{"compound": "In3AsS6", "space_group": "#2", "method": "r2SCAN+rVV10", "total magnetic moment per atom [μB/atom]": 0.00}
{"compound": "Ni4MgO8", "space_group": "#166", "method": "r2SCAN+U", "remark": "without scattering by spins", "κ_ph,a (300 K, r2SCAN+U BTE) [W m-1 K-1]": 44.46, "lattice thermal conductivity along the b axis at 300 K (BTE, r2SCAN+U) [W m-1 K-1]": 44.46, "lattice thermal conductivity along the c axis at 300 K (BTE, r2SCAN+U) [W m-1 K-1]": 9.68, "lattice thermal conductivity along the most conductive direction at 300 K (BTE, r2SCAN+U) [W m-1 K-1]": 44.46, "orientation-averaged κ_ph at 300 K with all elements monoisotopic (Boltzmann transport, r2SCAN with a Hubbard U correction) [W m-1 K-1]": 34.19}
{"compound": "ordered ZnGeAs0.5P1.5", "space_group": "#5", "method": "DFT (r2SCAN)", "average volume per atom [Å³ per atom]": 20.5}
{"compound": "Al3YGe3", "space_group": "#194", "method": "DFT (r2SCAN)", "total magnetic moment per atom [μB/atom]": 0.00}